Calculated properties

Task: estimate the VASP (PBEsol with hybrid band edges) result for aluminum-doped 4H-SiC with a doping concentration of 10^18.1 cm⁻³, grown at 1200 °C and anion share 1.
Answer: log₁₀(p/cm⁻³) 15.95, common logarithm of the compensating charge per cubic centimetre 13.65 and dopant supersaturation -0.212 eV

Task: estimate the PBEsol result for the Ti/GaP(110) interface with its 2-plane Si interlayer terminated by H on the Ti side.
Answer: base-10 logarithm of the density of mid-gap states 13.84 per eV and cm² and ideal work of separation 2.68 J m⁻²

Q: What does HSE06, with the vacuum from r2SCAN+rVV10 give for the LuBiCl6(10-11) surface (R-3) (against: GaAs)?
A: The IP_HSE06 is 7.68 eV and the E_vac − EC (HSE06) is 3.05 eV.

Q: What does our DFT code (PBEsol) give for Si: silicon with 1 Pd and 2 H added, and 1 Si removed, in charge state −1, structure e3d7f9?
A: The relative energy (starting structure = 0) is -1.94 eV.

Q: What does VASP (PBEsol with hybrid band edges) give for a crystal of WS2 with tantalum doping of 10^20.7 per cm³, thermally annealed at 600 °C following 1100 °C growth at anion share 1 under hydrogen at 10^−4 bar (remark: hydrogen from H2 or its compound with the anion, whichever gives it the lower chemical potential; in holes, at the solubility limit)?
A: The common logarithm of the doping limit per cubic centimetre is 19.57.

Q: What does r2SCAN+rVV10 give for the Ba3PtO(011) surface (Cmcm)?
A: The vacuum work function is 2.7 eV.

Task: estimate the a fit to the RPA's screening (on r2SCAN's bands) result for silver thioarsenate (Pmn2_1).
Answer: inverse screening length 1.25 Å⁻¹

Q: What does VASP (PBEsol with hybrid band edges) give for aluminum-doped 4H-SiC with a doping concentration of 10^17 cm⁻³, annealed at 1200 °C after growth at 1700 °C, an anion share of 1 and a hydrogen pressure of 10^−1 bar (remark: hydrogen from H2 or its compound with the anion, whichever gives it the lower chemical potential)?
A: The log₁₀(p/cm⁻³) is 15.26, the common logarithm of the compensating charge per cubic centimetre is 12.89 and the dopant supersaturation is -1.66 eV.

Task: estimate the r2SCAN result for W4MoC5 (R-3m).
Answer: ρ_calc 14.25 g/cm^3, E_hull (compound itself excluded from the hull) 84 meV/atom, cohesive energy Ec 7.65 eV/atom and density of states at the Fermi level 0.26 per eV per atom

Task: estimate the HSE06+D3 result for ZrS2Br2 (P-1).
Answer: magnetic moment 0.0 μB/atom

Q: What does HSE06+D3 give for YBi2O4I (P4/mmm)?
A: The magnetic moment is 0.0 μB/atom.

Q: What does r2SCAN+D4, averaged at 300 K give for YBiO2Cl2 (Imma)?
A: The average effective mass of holes is 1.53 mₑ.

Task: estimate the HSE06 result for BeGa2Te4 (I-4).
Answer: computed minimum direct energy gap 1.89 eV

Q: What does r2SCAN+rVV10 give for the LaYTe3(101) surface (Pnma)?
A: The surface energy per unit area is 0.6 J m⁻².

Task: estimate the HSE06 result for lutetium oxysulfate (I-42m).
Answer: computed VBM–CBM gap 7.0 eV

Q: What does a learned potential, on slabs that it relaxed and DFT didn't give for BaScSb (I4/mmm) (face: (0 0 1))?
A: The weighted surface energy ⟨γ⟩ from the Wulff construction (slabs optimised with an ML potential, not with DFT) is 0.54 J m⁻², the surface area share of the dominant form in the equilibrium morphology (slabs relaxed by ML potential, not DFT) is 52 %, the Wulff shape flatness (MLIP-relaxed slabs, no DFT relaxation) is 2.42, the equilibrium morphology elongation (slabs optimised with an ML potential, not with DFT) is 1, the sphericity of the equilibrium crystal shape from slabs relaxed with a machine-learning potential rather than DFT is 0.80 and the A({001})/A_total in the Wulff construction (slabs relaxed by MLIP only, not DFT) is 52 %.

Q: What does r2SCAN hyperfine tensors give for NV⁻ in 3C-SiC with back Sn, 1.9% ¹³C and 2.7% ²⁹Si?
A: The nuclear memories per centre is 0.574.

Q: What does r2SCAN give for Pt3B2 (R-3c)?
A: The magnetic moment is 0.0 μB/atom.

Q: What does r2SCAN give for GeVSe (P4/nmm)?
A: The maximum local magnetic moment is 1.77 Bohr magnetons, the magnetization is 0.00 T, the absolute spin polarisation at the Fermi level is 0.0 % and the energetic preference for ferromagnetism over the lowest-lying alternative ordering is -70.4 meV per magnetic atom.

Q: What does HSE06 give for Al2TeO6 (P-31m)?
A: The computed minimum direct energy gap is 3.67 eV.

Q: What does PET-MAD give for the LaNiGe2(131) surface (Cmcm)?
A: The energy of the H2 dissociation transition state, optimised and evaluated with a machine-learned interatomic potential is -0.28 eV, the non-dissociative H2 adsorption energy for structures optimised and evaluated with a machine-learning interatomic potential is -0.47 eV and the H2 dissociation final-state energy EFS (adjacent fragments, ML potential energies and geometries) is -0.55 eV.

Task: estimate the r2SCAN result for PdAg2S (Cmcm).
Answer: shear modulus 15 GPa and Young's modulus (Y) 43 GPa

Task: estimate the r2SCAN result for neutral Va_B in strontium tetraborate (Pmn2_1).
Answer: net moment change per monovacancy (ΔM_vac) 1 Bohr magnetons

Q: What does r2SCAN+rVV10 give for In_Sn in TlSnBr3 (Cmcm)?
A: The room-temperature emission bandwidth is 0.51 eV and the defect Huang-Rhys factor S is 65.1.